DFT results

tetragonal LiAgAlInS4 (space group No. 82), +2.25% shear deformation between [001] and [100]; evGW0@r2SCAN; theoretical electronic band gap 3.41 eV
monoclinic AgSbS16F6 (space group No. 15), at 1 gigapascals; HSE06+D3(BJ); theoretical electronic band gap 3.57 eV